## one Nb atom on free-standing pristine monolayer 1H-MoS2
r2SCAN+rVV10 results
remark: this method missed its lab check; a lower state that displaces an atom of the sheet isn't counted
binding energy at the most stable site, relative to the free atom (positive = bound): 2.66 eV
adsorption energy at the most stable site relative to bulk Nb, negative if more stable than the bulk: 4.10 eV

## argutite (GeO$_{2}$), substitutional Y impurity at the Ge site, q = -1, defect density 1×10²⁰ cm⁻³, without phonon-carrier scattering
r2SCAN + T-matrix and Boltzmann transport results
remark: this method missed its lab check on dopants that give free carriers; the defect's scattering is probably a little low; rough, as an atom is too loosely held to be harmonic
average phonon-defect scattering rate at 1.5 THz: 2.2 ns⁻¹
average phonon-defect scattering rate at 2 THz: 3.2 ns⁻¹
average phonon-defect scattering rate at 3 THz: 12 ns⁻¹
average phonon-defect scattering rate at 4 THz: 90 ns⁻¹
average phonon-defect scattering rate at 6 THz: 110 ns⁻¹
average phonon-defect scattering rate at 8 THz: 140 ns⁻¹

## O$_{3}$W (P2$_{1}$/c), K at an interstitial site
HSE results
K–O nearest-neighbour bond length for charge +1: 2.46 angstrom
K–O nearest-neighbour bond length for charge 0: 2.48 angstrom

## wurtzite Al$_{0.67}$Sc$_{0.33}$N with 8.33% of the anions replaced by P, 0 GPa, one Al$_{32}$Sc$_{16}$P$_{4}$N$_{44}$ quasirandom supercell, spatially uniform +P to −P switching through P6_3/mmc
r²SCAN results
remark: not checked against measurements
activation barrier for ferroelectric switching: 201.4 meV per formula unit
ΔE(reversed − initial), same dopant site occupancy: 11.2 meV per formula unit
spontaneous polarization P$_{s}$ (half the switched charge along c): 105.2 μC cm⁻²